formula; space group; case; experimental value; theory; remark; result
Ga3P2As; No. 119; keeping the In3P2As lattice; -; DFT-PBE; -; "stiffness matrix element C44 31.94 GPa; Voigt-Reuss-Hill Poisson ratio ν_VRH -0.043; speed of sound (longitudinal, polycrystalline) 4.088 km s⁻¹; polycrystalline transverse sound velocity 2.950 km s⁻¹; Debye temperature from elastic constants 314.6 K"
ZrAl2Sn; No. 25; -; -; DFT (LDA); -; calculated band gap E_g 0.0 eV
w-aluminum nitride; -; under biaxial strain of +3.6% in the (0001) plane, other dimensions fixed; unstrained AlN (P63mc): band gap = 6.02 eV (298 K, direct); HSE06@PBE; -; calculated lowest direct bandgap 4.689 eV
lithium indium tungstate (LiInW2O8); No. 15; sheared by +1.5% between the [100] and [010] axes; -; HSE06@PBE; -; calculated lowest direct bandgap 5.013 eV
Ga6P5As; P3m1; -; -; DFT-PBE; -; E_f -0.4 eV atom⁻¹
melonite (nickel ditelluride); -; -; density = 7.35 g/cm³ (melonite, specific gravity of mineral), a = 3.843, c = 5.265 Å (melonite); rev-vdW-DF2; -; "density 7.685 g cm⁻³; mean nearest-neighbour distance 2.592 Å; cell length a 3.864 Å; c-axis length 5.245 Å; average of the 6 shortest interatomic distances from the Ni site 2.592 Å"
MgZn3O4; Pmm2; -3% biaxial strain in the (001) plane, other dimensions held; -; PET-OMat-S (machine-learned potential); -; lowest zone-center optical phonon frequency (negative if imaginary) 84.05 1/cm
Ti2NbVN4; C2/m; +3.6% biaxial strain in the (001) plane; -; GFN1-xTB (tight binding); -; volume 9 Å3/atom
InAl3O6; R-3; -; -; MACE-MPA-0 (machine-learned potential); -; lowest zone-center optical phonon frequency (negative if imaginary) 131.5 1/cm
Nb; Im-3m; at 8 GPa; -; WC; -; "DOS within ~0.2 eV of E_F 1.415 states/eV per atom; mean carrier speed at the Fermi energy 5.950 10⁵ m/s"
Sr2BiNbO6; Pmm2; -; -; DFT-PBE; doubtful: it includes the strain energy of another functional's geometry; E_f -2.3 eV atom⁻¹
KLaHfNbO6; F-43m; at 4.5 GPa; -; DFT-PBEsol; -; volume 13 Å3/atom